First-principles data

[SOGGA] TiTa2B4 (Immm), Nb(Ta), 1 out of 10 (remark: doubtful: it includes the strain energy of another functional's geometry): ΔE_sub = 0.03 eV
[r2SCAN-L] lithium thioantimonate (I-42m), P(Sb), 1 out of 8 (remark: doubtful: it includes the strain energy of another functional's geometry): ΔE_sub = -0.56 eV